{"compound": "orthorhombic CsLaBeSe₃", "space_group": "Cmcm", "method": "r²SCAN+rVV10", "electron mass (along a) [m_e]": 0.41, "electron mass (along b) [m_e]": 1.2, "electron mass (along c) [m_e]": 1.3}
{"compound": "tetragonal Fe₂Si₃", "space_group": "P4̄c2", "method": "r²SCAN", "electron mass (in the ab plane) [m_e]": 1.8, "electron mass (along c) [m_e]": 4.5}
{"compound": "monoclinic SrMg₂I₆", "space_group": "C2/m", "method": "r²SCAN+rVV10", "electron mass (along b) [m_e]": 0.37, "electron mass (at 4° from the normal to the ab plane) [m_e]": 0.62, "electron mass (at 4° from a) [m_e]": 2.1}
{"compound": "orthorhombic Ba₄CoTa₁₀O₃₀", "space_group": "Imm2", "method": "r²SCAN+U", "electron mass (along a) [m_e]": 0.38, "electron mass (along b) [m_e]": 0.46}
{"compound": "Ba2Fe2As4O11", "space_group": "I4/mcm", "method": "r²SCAN+U", "electron mass (in the ab plane) [m_e]": 19}
{"compound": "CsLiAgCl3", "space_group": "Cmcm", "method": "r²SCAN+rVV10", "electron mass (along a) [m_e]": 0.41, "electron mass (along c) [m_e]": 0.45, "electron mass (along b) [m_e]": 0.47}
{"compound": "C15H21BrO2", "space_group": "P21", "method": "r²SCAN+rVV10", "electron mass (along a) [m_e]": 1.4, "electron mass (along b) [m_e]": 21}
{"compound": "orthorhombic C₅H₆N₂O₂", "space_group": "Ibam", "method": "r²SCAN+rVV10", "electron mass (along c) [m_e]": 3.8, "electron mass (along b) [m_e]": 5.5, "electron mass (along a) [m_e]": 31}